First-principles data

* clean m-ZrO₂(1̄11), Si atom (in C3H9Si; bonded to 3 C, and to O of the surface) of reacted SiMe3F (split into C3H9Si (on O) and F (on Zr)), coverage 0.75 per nm²: r2SCAN+rVV10 (remark: other products may be lower) minimum Si–C bond length 1.86 Å, Si-C bond length (max) 1.88 Å, distance from adsorbate Si to the bonded surface O atom 1.66 Å, height h above the top non-H atom of the adsorbate-free slab 1.7 Å